DFT results

[PBE] Pt3Se4Te2 (C2/m), (100) surface plane, film 6.7 angstroms in thickness: mean nearest-neighbour distance = 2.536 Å, film thickness t from the outermost nuclear positions = 5.378 Å, minimum distance between any two atoms = 2.490 Å
[PBE] NiAs-type SnCu, neutral vacant tin site (Va_Sn), 32 atoms/cell: mean density of states in a window of roughly ±0.4 eV centred on EF = 0.320 states/eV per atom
[rev-vdW-DF2] Ge2BiSb3Te8 (Cm), sheet, 1 layer: mean nearest-neighbour distance = 2.964 Å, height difference Δz between the highest and lowest atoms = 11.21 Å, cell length a = 4.250 Å, lattice constant b = 7.365 Å
[MACE-MPA-0 (machine-learned potential)] rutile VO2, (100) surface plane, film 11.3 angstroms in thickness: surface energy = 0.8 J/m²